With Boltzmann equation in r2SCAN, we obtain for KLiO (space group No. 129) (temperature: 300) a r²SCAN-calculated mean κ_ph at 300 K of 3.7 W/m-K. Calculations on Na2Zn(CO3)2 (space group R-3) with Boltzmann equation in r2SCAN yield a r²SCAN-calculated mean κ_ph at 300 K of 2.63 W/m-K, a κ_L anisotropy (max/min) at 300 K from the r²SCAN phonon BTE of 1.12, a 300 K lattice thermal conductivity (LTC) in the lowest-κ direction from r2SCAN Boltzmann transport calculations of 2.44 W/m-K and an average relative linewidth ⟨Γ/ω⟩ at 300 K from the r2SCAN phonon Boltzmann equation of 4.6 %.